Simulation summary

Calculations on the reaction SiHCl(g) → SiHCl* (addition to dangling bonds; the Si atom bridges the two sites) at two neighbouring atoms of a step's edge (bare C and bare C) on H-covered 4H-SiC(0001) with bilayer steps, apart from the reacting sites (periodic surface cell, 2.62 nm²) with HSE06-D3(BJ)//r²SCAN+rVV10 (remark: not checked against measurements; one of the step's bonds has already formed) yield a ΔE$_{ads}$ before reaction (negative if bound) of -3.62 eV.
With r²SCAN+rVV10, we obtain for HNMe2 adsorbed on TiN(111), with a full layer of O in the places of the next N, and H on one O in three (coverage 1.08 per nm², intact) (remark: an idealized termination; at best metastable, as a reacted form is lower in r2SCAN+rVV10) a d$_{min}$(N_ads-H_surf) of 1.31 Å, a shortest donor-H-to-acceptor distance in O-H···N hydrogen bonds from the surface of 1.31 Å and a largest Δd(C-N) on adsorption of 0.017 Å.
With GGA-PBEsol, we obtain for Nb_Mo at the 1/2⟨111⟩ edge dislocation in Mo in Im-3m (Burgers vector b = 1/2⟨111⟩, ξ = ⟨112⟩, glide on (110), linear defect density of 1 per 7.7 Å) (remark: the same calculation in r2SCAN missed its lab check in other metals) a segregation energy to the dislocation, sign chosen so that positive means attraction of 0.30 eV.
With r²SCAN with HSE06 band edges, we obtain for Cr on Al's site in InAl7N8 in Cm (an ordered alloy, on the 4b site with 4 N neighbours at a mean 1.89 Å) (remark: less sure for a partly filled d or f shell; a charge may not be stable; an unsure finite-size correction; the host's gap may be too narrow; this method missed its lab check) a (2+/3+) level relative to the valence band maximum of 0.09 eV and a (2+/3+) level's depth below the conduction band minimum of 4.44 eV.
With scalar-relativistic r²SCAN, we obtain for a two-atom system of uncharged Al and Ba in free space (lowest-energy spin-unrestricted solution found) a ⟨S²⟩(R = 1.2 Å) of 3.80, a ⟨S²⟩(R = 1.3 Å) of 0.79, a ⟨S²⟩(R = 1.4 Å) of 0.78, a ⟨S²⟩(R = 1.5 Å) of 0.78, a ⟨S²⟩(R = 1.6 Å) of 0.78 and a ⟨S²⟩(R = 1.8 Å) of 0.78.
With r²SCAN, we obtain for the (C$_\text{Si}$–Ge$_\text{Si}$) defect complex in β-Si$_3$N$_4$ (charge 0, atom: C with 4 N at 1.50 to 1.56 Å, part of the defect) a QTAIM atomic charge of C in the ground state of 1.21 e.
With LAK on r²SCAN geometries, we obtain for a Zn atom (neighbours O at 1.86, 1.92, 2.08 and 2.09 Å; nearest metal Zn at 2.89 Å; 2.42 Å from the defect) at interstitial H (charge +1; as a hydroxyl; nearest metals Zn at 2.4 Å, Zn at 2.4 Å, Zn at 2.4 Å, Ga at 2.4 Å and In at 2.7 Å) in underdense amorphous InGaZnO$_4$ of density 5.53 g/cm³ (remark: such values missed their lab check; a learned potential made the glass) a nuclear quadrupole coupling constant C_Q of ⁶⁷Zn of -34.9 MHz and an electric-field-gradient (EFG) asymmetry η of 0.22.
With r²SCAN + a Boltzmann size-effect model, we obtain for Ca$_2$Pd$_3$Ge in R-3m ((10-11) single crystal, transport along [01-1-1], fully diffuse surface scattering (p = 0)) (remark: not checked against measurements; its bulk resistivity comes from a calculation that missed its lab check) a resistivity of a 5 nm wide square wire at 295 K of 43.8 μΩ cm, a resistivity of a 10 nm wide square wire at 295 K of 28.2 μΩ cm and a resistivity of a 20 nm wide square wire at 295 K of 20.2 μΩ cm.
Calculations on the electron-impact fragmentation of Lu(OH)$_3$ gas into the positive ion Lu(OH)$_2$⁺ and the negative ion OH⁻ with PBE0-D3(BJ)//ωB97X-D3(BJ) (remark: not checked against measurements) yield a reaction threshold energy from thermochemistry at 0 K of 9.46 eV.
With PBE0-D3(BJ)//ωB97X-D3(BJ), we obtain for the gas-phase dissociation TiCl4(OMe2) → TiCl4 + Me2O (remark: not checked against measurements) a bond dissociation energy at 0 K of 0.37 eV.
Calculations on a free-standing (-111) film of 2 cation layers cut from monoclinic (P21/c) ZrO2 (with 4 H2O taken up on each face per 44 Å² cell) with r²SCAN+rVV10 (remark: not checked against measurements; some molecules are loosely bound and turn easily; sensitive to the arrangement of H; the k-mesh can miss a band edge) yield a bulk-referenced electron affinity (average of the two surfaces) of 1.38 eV.
Calculations on the reaction RhCp(CO)* → Rh(CO)* + (Cp)* on Rh(111) with rev-vdW-DF2 (remark: this method missed its lab check; DFT didn't follow the whole path) yield a barrier height from the adsorbed reactant to the transition state of 0.70 eV.
Calculations on the (Ge$_\text{Ga}$–H$_\text{i}$) defect complex in wurtzite GaN in P6$_3$mc (μ$_{tot}$(q = +1) = 1 μB, μ$_{tot}$(q = 0) = 0 μB, q = 0 in a metastable atomic configuration) with HSE06 + one-dimensional multiphonon theory (remark: one charge is never the lowest (negative U); the pair isn't bound at some charges; near or past the s-wave limit, so it only shows fast capture; such values missed their lab check badly, and real capture can be far faster) yield a direct MPE electron capture cross section at 300 K (initial charge +1) of 9.2e-13 cm², a direct MPE electron capture cross section at 150 K (initial charge +1) of 2.1e-12 cm², a direct MPE electron capture cross section at 450 K (initial charge +1) of 5.4e-13 cm², a direct multiphonon rate coefficient for electron capture at T = 300 K into the defect with initial charge q = +1 of 2.4e-05 cm³/s and a thermal activation energy of σ$_n$ near 300 K, electron capture at q = +1 of -0.03 eV.
Calculations on the decomposition of Pt(PF$_3$)$_4$(g) into Pt(s) and 4 PF$_3$(g) with ωB97M(2) with measured sublimation enthalpies (remark: the same calculation in ωB97M-V missed its lab check) yield an enthalpy change of the reaction at 298 K of 1.92 eV.
With rev-vdW-DF2, we obtain for an AlF adsorbate on γ-phase TiAl(110) with Al termination (remark: this method missed its lab check) a ΔE$_{ads}$ (negative for stable adsorption) of -2.10 eV and a formation energy relative to Al(s), HF(g) and H$_2$(g) of -2.05 eV.
Calculations on an O vacancy near the interface of SiO2 on Si(001) under 1.5% biaxial compression (0.3 Å into Si from interface 1, 2-fold Si-coordinated site) with HISS (remark: one site in one model; shallow levels aren't counted) yield a stable defect charge state q from VBM to CBM of Si of 0.00 e.